Calculated properties

hexagonal CaMg2 (space group P6_3/mmc, no. 194), Zr_Ca, 1 in every 12 substituted; r2SCAN; electronic density of states near the Fermi level (within about 0.4 eV): 0.652 states/eV per atom
monoclinic GeN2OSi (space group Cm, no. 8), with -2.25% equibiaxial strain parallel to (100) in the ordered crystal's frame; PBEsol; lattice parameter a: 10.19 angstrom; lattice constant b: 2.916 angstrom; lattice constant c: 4.672 angstrom
orthorhombic boron nitride (BN) (space group Fmm2, no. 42), sheet, 3 layers thick; rev-vdW-DF2; IP: 5.88 eV
monoclinic OSb2Te2 (space group C2/m, no. 12), sheet, 1L nanosheet; HSEsol; EA: 3.67 eV